First-principles data

- Ge(111):H with one H on every top-layer Ge atom, after uptake of 3.2 HCl per nm², surface unit cell of 1.25 nm²: r2SCAN+rVV10 (remark: a rebuilt layer, which a real surface needn't reach; from a provisional projection) mean H-Ge ICOHP (added H bonded to 1 Ge) -6.09 eV, mean H-Ge bond order ICOBI (added H bonded to 1 Ge) 0.93